Simulation summary

With r2SCAN+rVV10//rev-vdW-DF2, we obtain for Rh–C2H4 bond cleavage in adsorbed Rh(C2H4), giving Rh* + C2H4*, on Rh(211) (remark: this method puts whole depositions too far uphill; the slab's lower magnetic state isn't used) an energy change of the surface reaction, each species adsorbed on its own of -0.10 eV.
Calculations on the reaction aniline → NHPh* + H* (by N-H scission) on bare Ru(0001) (1.01 nm² cell) with r2SCAN+rVV10 (remark: not checked against measurements) yield a ΔE, separated reactants → adsorbed products, annealed surface of -3.47 eV.